With RPBE, we obtain for the (103) surface of Ge₂Ni₂Tm [I4/mmm] an adsorption energy of intact CO₂ (RPBE) of -0.70 eV.
Calculations on the (100) surface of rock-salt DySb with RPBE yield an adsorption energy of intact CO₂ (RPBE) of -0.09 eV.
Calculations on the (111) surface of Al₂HfZn [P4/mmm] with RPBE yield an adsorption energy of intact CO₂ (RPBE) of -0.48 eV.
With RPBE, we obtain for the (110) surface of Au₂Er [I4/mmm] an adsorption energy of intact CO₂ (RPBE) of -0.48 eV.